Simulation summary

With PBE, we obtain for cubic SnS₂ (tin disulfide) in #227 ((001) biaxial strain, ε∥ = +2.25%, ε⊥ = 0) an energy relative to the unstrained cell of 6.122 meV/atom and a mean in-plane stress, positive in tension of 1.771 GPa.
Calculations on rhombohedral Ni₄GeSi₃ in #146 (+2.4% strain applied along the [11̄00] axis) with MACE-MPA-0 (machine-learned potential) yield an energy relative to the unstrained cell of 3.146 meV/atom and a uniaxial stress, positive in tension of 3.458 GPa.
Calculations on CsPbI3 in I4/mcm (+3.6% uniaxial strain along [100], other dimensions held) with SevenNet-l3i5 (machine-learned potential) yield an energy relative to the unstrained cell of 3.302 meV/atom and a uniaxial stress, positive in tension of 0.587 GPa.
Calculations on orthorhombic ruthenium diboride (-0.8% strain applied along the [100] axis) with PET-MAD-S 1.6 (machine-learned potential) yield an energy relative to the unstrained cell of 0.702 meV/atom and a uniaxial stress, positive in tension of -3.204 GPa.
With SevenNet-0 (machine-learned potential), we obtain for low-cristobalite gallium phosphate (+1.6% strain applied along the [010] axis) an energy relative to the unstrained cell of 0.408 meV/atom and a uniaxial stress, positive in tension of 0.540 GPa.
Calculations on orthorhombic hafnium niobium titanium oxide (HfNbTi₂O₈) in #35 (-2% strain applied along the [100] axis) with MACE-MPA-0 (machine-learned potential) yield an energy relative to the unstrained cell of 4.415 meV/atom and a uniaxial stress, positive in tension of -6.049 GPa.
Calculations on monoclinic tin tungsten oxide (SnWO₅) in #6 (+3.6% strain applied along the [001] axis) with PBE yield an energy relative to the unstrained cell of 4.322 meV/atom and a uniaxial stress, positive in tension of 2.626 GPa.
With revPBE, we obtain for cubic RbAu (rubidium auride) in #221 (ε_biax = -3% in the (001) plane) an energy relative to the unstrained cell of 5.201 meV/atom and a mean in-plane stress, positive in tension of -0.795 GPa.
Calculations on cubic manganese zinc nitride (Mn₃ZnN) in #221 (ε_biax = -1% in the (001) plane) with PET-OMat-S (machine-learned potential) yield an energy relative to the unstrained cell of 1.718 meV/atom and a mean in-plane stress, positive in tension of -2.728 GPa.
Calculations on trigonal gallium aluminum phosphide (Ga₂AlP₃) in #156 ([112̄0]–[11̄00] shear strain: +1.2%) with PET-OMAD-S (machine-learned potential) yield an energy relative to the unstrained cell of 0.458 meV/atom and a shear stress of 0.592 GPa.
Calculations on rhombohedral Sn₄GeSeTe₄ in #160 ((0001) biaxial strain, ε∥ = +2.4%, ε⊥ = 0) with PET-OMAD-S (machine-learned potential) yield an energy relative to the unstrained cell of 9.135 meV/atom and a mean in-plane stress, positive in tension of 1.987 GPa.
Calculations on tetragonal Ga₄P₃As in #115 (ε_biax = -2.4% in the (001) plane) with r2SCAN+D3(BJ) yield an energy relative to the unstrained cell of 11.62 meV/atom and a mean in-plane stress, positive in tension of -3.794 GPa.
Calculations on tetragonal cesium titanium fluoride (Cs₃TiF₇) in #127 ((001) biaxial strain, ε∥ = +2.4%, ε⊥ = 0) with PBE yield an energy relative to the unstrained cell of 2.656 meV/atom and a mean in-plane stress, positive in tension of 0.784 GPa.
Calculations on gamma-lithium aluminate (ε_biax = -0.5% in the (001) plane) with rigid-ion Morse (force field) yield an energy relative to the unstrained cell of 0.162 meV/atom and a mean in-plane stress, positive in tension of -0.517 GPa.
Calculations on In5P4As in I-4m2 (+0.75% biaxial strain in the (001) plane) with GFN1-xTB (tight binding) yield an energy relative to the unstrained cell of 0.629 meV/atom and a mean in-plane stress, positive in tension of 0.524 GPa.
With SevenNet-l3i5 (machine-learned potential), we obtain for cubic rubidium tungsten oxide (RbW₂O₆) in #225 (ε_biax = -3% in the (001) plane) an energy relative to the unstrained cell of 43.46 meV/atom and a mean in-plane stress, positive in tension of -18.32 GPa.